DFT results

With r2SCAN+D4, we obtain for Ca₄SbTe₂Cl (space group #139) (remark: doubtful) an effective mass of electrons of 0.39 m₀.
With DFT-PBEsol, we obtain for Ga3ScO6 (space group R-3) an effective mass of electrons of 0.28 m₀.
With PBEsol+U, we obtain for BaZnOTe (space group #186) an effective mass of electrons of 0.18 m₀.
With HSE06+D3(BJ), we obtain for Mg₃InAlS₆ (space group #160) an effective mass of electrons of 0.38 m₀.
With AM05, we obtain for ordered Na₃GaAs₁.₅P₀.₅ (space group #8) an effective mass of electrons of 0.11 m₀.
With mTASK, we obtain for Ba₂CdSe₂F₂ (space group #115) an effective mass of electrons of 0.42 m₀.
Calculations on Cd₇Se₅Te₂ (space group #160) with DFT (r2SCAN) yield an effective mass of electrons of 0.09 m₀.
With DFT-PBEsol, we obtain for RbKSe6At2 (space group R3) an effective mass of electrons of 0.51 m₀.